{"compound": "CrAu4", "space_group": "I4/m, No. 87", "system": "under uniaxial strain of +1% in the [100] direction", "method": "PBE", "calculated Eg [eV]": 0.00}
{"compound": "Ge2STe", "space_group": "Cm, No. 8", "system": "(001) in-plane biaxial strain of +2%", "method": "PBE0", "calculated Eg [eV]": 1.14}
{"compound": "SrAl2TiO6", "space_group": "R32", "system": "at 12 GPa", "method": "GLLB-SC", "calculated Eg [eV]": 3.56}
{"compound": "AlBN2", "space_group": "R3m, No. 160", "system": "(0001) in-plane biaxial strain of -2%", "method": "HSE06@PBE", "calculated Eg [eV]": 4.29}
{"compound": "Ti2NbMoN4", "space_group": "P3m1", "system": "+1% uniaxial strain along [1-100], other dimensions held", "method": "PW91", "calculated Eg [eV]": 0.00}
{"compound": "NiAl", "space_group": "Amm2", "system": "started as Amm2", "method": "PBE", "calculated Eg [eV]": 0.00, "experimental value": "NiAl (CsCl structure, Pm-3m): band gap = 0 eV (metallic, no gap)"}
{"compound": "zinc-blende cadmium sulphide", "system": "(111) in-plane biaxial strain of +3%", "method": "RPBE+D3", "calculated Eg [eV]": 1.02, "experimental value": "unstrained CdS (zincblende, F-43m): band gap = 2.4 eV (300 K, direct)"}
{"compound": "PtNi3Ge4", "space_group": "Pm, No. 6", "system": "(001) in-plane biaxial strain of +3%", "method": "PBE", "calculated Eg [eV]": 0.00}
{"compound": "Nb3W3C2N4", "space_group": "Cm, No. 8", "system": "(001) in-plane biaxial strain of +0.75%", "method": "r2SCAN+rVV10", "calculated Eg [eV]": 0.00}
{"compound": "Al8AsPSb6", "space_group": "Amm2, No. 38", "system": "sheared by +3.6% between the [001] and [100] axes", "method": "HSE06", "calculated Eg [eV]": 1.38}
{"compound": "Pb2ZrTaO6", "space_group": "P4/mmm, No. 123", "method": "LAK", "calculated Eg [eV]": 0.00}
{"compound": "TaNbO5", "space_group": "Pm", "system": "+2% uniaxial strain along [001]", "method": "LDA", "remark": "doubtful", "calculated Eg [eV]": 2.07}
{"compound": "MgRuO3", "space_group": "R-3", "method": "LAK", "calculated Eg [eV]": 0.00}
{"compound": "HfSn3O8", "space_group": "P-4m2, No. 115", "method": "GW (G0W0@PBE)", "calculated Eg [eV]": 2.47}
{"compound": "Pb2AlTaO6", "space_group": "P4/mmm", "method": "PBE", "calculated Eg [eV]": 1.56}
{"compound": "MgHgS2", "space_group": "P-4m2, No. 115", "system": "(001) in-plane biaxial strain of -3.6%", "method": "r2SCAN", "calculated Eg [eV]": 1.42}
{"compound": "ZnHgSeTe", "space_group": "P3m1, No. 156", "method": "HSE06", "calculated Eg [eV]": 0.18}
{"compound": "ZrPtSSe3", "system": "atomically thin sheet", "method": "HSE06@PBE", "calculated Eg [eV]": 1.23}
{"compound": "CsErSe4", "space_group": "P4/nbm, No. 125", "system": "under uniaxial strain of -1.6% in the [001] direction", "method": "PBEsol", "remark": "not the ground state", "calculated Eg [eV]": 0.00}
{"compound": "KNaAl2Te4", "space_group": "I422, No. 97", "system": "under uniaxial strain of +1.5% in the [001] direction", "method": "PBEsol", "calculated Eg [eV]": 1.42}
{"compound": "sodium hydride", "space_group": "Fm-3m, No. 225", "system": "under uniaxial strain of +1.2% in the [001] direction", "method": "TPSS", "calculated Eg [eV]": 4.19}
{"compound": "hafnium oxysulfide", "space_group": "P213, No. 198", "system": "(001) in-plane biaxial strain of +0.75%", "method": "PBE0@PBE", "calculated Eg [eV]": 4.73}
{"compound": "BaCaTi2O6", "space_group": "P4/mmm, No. 123", "method": "r2SCAN", "calculated Eg [eV]": 2.22}
{"compound": "Al3Fe", "space_group": "Pm-3m, No. 221", "method": "r2SCAN", "remark": "doubtful", "calculated Eg [eV]": 0.00}